Computed values

According to ωB97M-V//ωB97X-D3(BJ), gas-phase protolytic ligand exchange between WCl5 and (CH3)3CNH2 forming W((CH3)3CNH)Cl4 and HCl (remark: this method missed its lab check on activation energies; strong spin-orbit coupling is left out) has an enthalpy of activation at 298 K (doublet pathway, from separated reactants) of 10.2 kJ/mol. According to PW6B95-D3(BJ)//ωB97X-D3(BJ), the gas-phase reaction Si(CH3)3(OCH3) + Si(OH)(CH3)(OSiH3)2 → Si(CH3)(OSiH3)2(OSi(CH3)3) + CH3OH (second reactant: a molecular model of a silanol beside a methyl; surface modeled: a low-k organosilicate) (remark: not checked against measurements) has an enthalpy barrier at 298 K with respect to the free reactants on the singlet potential energy surface of 89.1 kJ/mol. At the PBE0-D3(BJ)//ωB97X-D3(BJ) level, the gas-phase oxidative addition Ru(chd)(CO)2 + CH4 → RuH(CH3)(chd)(CO)2 (chd: 1,3-cyclohexadiene) (remark: the same calculation in ωB97M-V missed its lab check on activation energies) shows an enthalpy barrier at 298 K with respect to the free reactants on the singlet potential energy surface of 60.8 kJ/mol. At the CCSD(T)//ωB97X-D3(BJ) level, the gas-phase oxidative addition RhCl(CO)2 + H2O → RhH(OH)Cl(CO)2 (remark: the same calculation in ωB97M-V missed its lab check on activation energies; its basis overbinds saddles with such heavy atoms, so the barrier is probably too low) shows an enthalpy barrier at 298 K with respect to the free reactants on the singlet potential energy surface of 66.5 kJ/mol. At the r2SCAN-D4//PBE0-D3(BJ) level, the gas-phase reaction NbBr5 + H2O → NbBr4(OH) + HBr (remark: not checked against measurements; the barrier from the reactants' complex may be much higher) shows an apparent enthalpy barrier of the single step at 298 K, relative to infinitely separated reactants of 8.5 kJ/mol. At the PBE0-D3(BJ)//ωB97X-D3(BJ) level, the gas-phase abstraction Rh(acac)(cod) + H → Rh(CH3C(O)CHC(CH2)O)(cod) + H2 (acac: acetylacetonate, cod: 1,5-cyclooctadiene) (remark: the same calculation in ωB97M-V missed its lab check on activation energies) shows an enthalpy of activation at 298 K (doublet pathway, from separated reactants) of 14.4 kJ/mol. At the ωB97M(2)//PBE0-D3(BJ) level, the gas-phase reaction ZnCl(NHMe) → ZnHCl + HN=CH2 (remark: not checked against measurements) shows a ΔH‡ (298 K), one step of 186.9 kJ/mol. According to CCSD(T)//PBE0-D3(BJ), the gas-phase reaction PbH2 → Pb + H2 (remark: not checked against measurements; the products need a change of spin) has a ΔH‡ (298 K), one step of 88.8 kJ/mol. At the ωB97M-V//ωB97X-D3(BJ) level, the AlH(CH2)(CH3) + H2 abstraction channel of the gas-phase H + AlH(CH3)2 reaction (remark: this method missed its lab check on activation energies) shows an enthalpy of activation at 298 K (doublet pathway, from separated reactants) of 29.2 kJ/mol. At the r2SCAN-D4//PBE0-D3(BJ) level, the gas-phase reaction Y(vinyl)3 → YH(vinyl)2 + C2H2 (remark: not checked against measurements; the saddle lies below the separated products) shows a ΔH‡ (298 K), one step of 149.9 kJ/mol. According to PBE0-D3(BJ)//ωB97M-V, the gas-phase reaction AlMe2Cl + H2O → AlMe2(OH) + HCl (remark: not checked against measurements; the saddle lies below the separated products; the reactants first form a complex; the barrier from the reactants' complex may be much higher) has an apparent enthalpy barrier of the single step at 298 K, relative to infinitely separated reactants of -3.5 kJ/mol. According to PBE0-D3(BJ)//ωB97X-D3(BJ), the gas-phase reaction H2O + SiH(NH2)3 → H2 + Si(OH)(NH2)3 (second reactant: a molecular model of a hydride on nitride; surface modeled: silicon nitride) (remark: not checked against measurements) has an enthalpy barrier at 298 K with respect to the free reactants on the singlet potential energy surface of 110.0 kJ/mol. According to PBE0-D3(BJ), the gas-phase reaction SnH3(OSiMe3) → SnH2 + SiMe3(OH) (remark: not checked against measurements) has a ΔH‡ (298 K), one step of 195.6 kJ/mol and an entropy change from reactants to transition state at 298 K and 1 bar, one step of -7 J/(mol K). At the r2SCAN+rVV10//PBE0-D3(BJ) level, the gas-phase reaction Al(CH3)Cl2 → AlCl + CH3Cl (remark: the same calculation in ωB97M-V missed its lab check on main-group barriers) shows an enthalpy of activation at 298 K for a single step of 414.1 kJ/mol. According to r2SCAN-D4//PBE0-D3(BJ), the gas-phase reaction TaH(NMe2)4 → Ta(NMe2)3 + HNMe2 (remark: not checked against measurements; the saddle lies below the separated products) has a ΔH‡ (298 K), one step of 202.7 kJ/mol. According to PBE0-D3(BJ), the gas-phase reaction TeH(nPr) → Te + C3H8 (remark: not checked against measurements; the products need a change of spin) has a ΔH‡ (298 K), one step of 155.4 kJ/mol and an entropy change from reactants to transition state at 298 K and 1 bar, one step of 0 J/(mol K).